First-principles data

[r2SCAN+rVV10] La₃Au₃Sb₄ (I-43d, cubic): formation energy = -1.09 eV/atom
[r2SCAN meta-GGA] Bi₃O₃(OH)F₂ (P1, triclinic), NM calculation: formation energy = -1.56 eV/atom